Calculated properties

Q: What does HSE06 give for the point defect Pt(i) in ordered InAs0.25P0.75 (space group P-43m, No. 215) (ordered compound, μ_i set to the pure elements) (remark: a lower state may be missing; a hybrid suits this metal reservoir poorly; not checked against measurements)?
A: The formation energy with Fermi level in mid gap is 1.14 eV, the most stable charge with Fermi level in mid gap is 0.00 e, the formation energy with Fermi level at valence band top (charge +1) is 0.79 eV and the formation energy with Fermi level at valence band top (charge 0) is 1.14 eV.

Task: estimate the PBEsol result for an anatase TiO2 supercell of 12 formula units with 2 Mg and 4 Sb substituting for Ti (lowest-energy arrangement identified, zero stress, space group P-1, ideal anatase cell setting with a ≤ b) (remark: the same calculation in PBEsol on the r2SCAN+rVV10 structure missed its lab check).
Answer: optical permittivity along a 4.87, optical permittivity along b 4.94 and optical permittivity along c 4.88

Task: estimate the ωB97M-V/SMD//B3LYP-D4 result for aqueous cleavage of the Ge-O bond in Ge(GeH3)3-OGeH3 (cluster model of germanium's native oxide) by HF (3 additional explicit H₂O, etchant at 1 mol L⁻¹, associative reaction path) (remark: this method missed its lab check; no saddle was found, so a constrained structure stands in for it).
Answer: Gibbs energy of the first transition state relative to the separated reactants (Ge-F forms, 25 °C) 66.9 kJ/mol and Gibbs energy of the second transition state relative to the separated reactants (Ge-O breaks, 25 °C) 17.4 kJ/mol

Task: estimate the r²SCAN result for an O atom (bonded to 1 In, 1 Ga and 1 Zn; 3.42 Å from the defect) at an O vacancy holding one H (charge -1; as H on metal; the missing O was bonded to 1 In, 1 Ga and 1 Zn; nearest metals Ga at 1.6 Å, In at 1.9 Å, Zn at 1.9 Å, Ga at 3.2 Å and In at 3.5 Å) in melt-quenched amorphous InGaZnO4 (quench rate 3 K/ps) (remark: such values missed their lab check; a learned potential made the glass; metals trap two of the electrons, and in HSE06 such forms are almost never as stable as charge +1; includes a lasting rearrangement of the glass; the sign means little, as η is near 1).
Answer: quadrupole coupling C_Q of ¹⁷O 3.03 MHz and field-gradient asymmetry η 1